Q: What does DFT-r2SCAN give for a Zn atom (neighbours O at 1.92, 1.95, 1.96 and 2.03 Å; nearest metal Zn at 2.87 Å; 4.13 Å from the defect) at an O vacancy (charge +1; the missing O was bonded to 1 In and 2 Zn; nearest metals Zn at 1.5 Å, In at 2.0 Å, Zn at 2.6 Å, Zn at 3.3 Å and Zn at 3.4 Å) in a-In–Ga–Zn–O with cation ratio In:Ga:Zn = 2:1:3 (remark: not checked against measurements; a learned potential made the glass; it may ionize in a larger cell; the isotropic part lacks core polarization; this form is never the stable one in HSE06)?
A: The isotropic ⁶⁷Zn hyperfine coupling is 28.9 MHz, the principal ⁶⁷Zn hyperfine value (smallest in size) is 26.7 MHz, the principal ⁶⁷Zn hyperfine value (middle in size) is 27.8 MHz and the principal ⁶⁷Zn hyperfine value (largest in size) is 32.2 MHz.

Task: estimate the PBE0-D3(BJ) result for the gas-phase reaction ReCl2 → ReCl + Cl.
Answer: Re-Cl distance to the leaving ligand in the reactant 2.277 Å, total Wiberg-Mayer bond order to the leaving ligand 0.78, relaxed force constant of the bond that breaks 254 N/m, Bader charge on the leaving ligand in the reactant -0.58 e and electronic dissociation energy to unrelaxed fragments 488 kJ/mol

Task: estimate the DFT-r2SCAN result for C-covered fcc Rh(100), 7.8 C atoms nm⁻², random deposition followed by annealing (sample-averaged (N = 2), 116 Å² surface area per cell) (remark: not checked against measurements).
Answer: fraction of reflected electrons that keep their in-plane wavevector 0.50 and fraction of electrons reflected into another band 0.36

Q: What does transition-state theory on rev-vdW-DF2//r2SCAN+rVV10 give for the reaction C4H10O3P* + H* → BuPO3H2 at a full inhibitor layer of butylphosphonic acid (bound by BuPO3H2 + OH* → PC4H10O3* + H2O; 5.4 per nm²) on a-Al₂O₃ slab with 7.2 surface OH per nm² (surface cell area 1.11 nm²) (remark: r2SCAN+rVV10 missed its lab check on layers' densities and losses; a higher saddle may lie on the way; one patch of a glass that a learned potential made; other bonds change too; the loss may only thin the layer; the slab has a lower form)?
A: The log10 of the net rate per site in s⁻¹, ignoring competing reactions (150 °C) is 0.3, the log10 of the net rate per site in s⁻¹, ignoring competing reactions (250 °C) is 2.8, the log10 of the net rate per site in s⁻¹, ignoring competing reactions (350 °C) is 4.4 and the log10 of the net rate per site in s⁻¹, ignoring competing reactions (450 °C) is 5.6.